DFT results

## Ti2Pd2In (P4/mbm)
r2SCAN meta-GGA results
hyperbolic bandwidth: 0.00 eV
average interband ε₂ between 800 and 2500 nm: 38

## Y3Mg4Pt4 (Immm)
r2SCAN meta-GGA results
hyperbolic bandwidth: 0.00 eV
average interband ε₂ between 800 and 2500 nm: 45

## In4Bi5 (C2/m)
r2SCAN+rVV10 results
hyperbolic bandwidth: 0.00 eV
average interband ε₂ between 800 and 2500 nm: 83

## IrAu2Zn8 (Immm)
r2SCAN meta-GGA results
hyperbolic bandwidth: 0.00 eV
average interband ε₂ between 800 and 2500 nm: 44

## V8Mo3 (C2/m)
r2SCAN meta-GGA results
hyperbolic bandwidth: 0.00 eV
average interband ε₂ between 800 and 2500 nm: 45

## Ca2ZrPt4Ga3 (P-4m2)
r2SCAN meta-GGA results
hyperbolic bandwidth: 0.00 eV
average interband ε₂ between 800 and 2500 nm: 41

## ScNiZn11 (C2/m)
r2SCAN meta-GGA results
hyperbolic bandwidth: 0.00 eV
average interband ε₂ between 800 and 2500 nm: 45

## Ba2Mg3In (R-3m)
r2SCAN meta-GGA results
hyperbolic bandwidth: 0.00 eV
average interband ε₂ between 800 and 2500 nm: 40

## LaMg8Pd4 (I4/mmm)
r2SCAN meta-GGA results
hyperbolic bandwidth: 0.00 eV
average interband ε₂ between 800 and 2500 nm: 56

## Pd2CuAl (P4/mmm)
r2SCAN meta-GGA results
hyperbolic bandwidth: 0.00 eV
average interband ε₂ between 800 and 2500 nm: 37

## Sc2Au2Al (P4/mbm)
r2SCAN meta-GGA results
hyperbolic bandwidth: 0.00 eV
average interband ε₂ between 800 and 2500 nm: 38

## Ca2AgIn (Pmma)
r2SCAN meta-GGA results
hyperbolic bandwidth: 0.00 eV
average interband ε₂ between 800 and 2500 nm: 20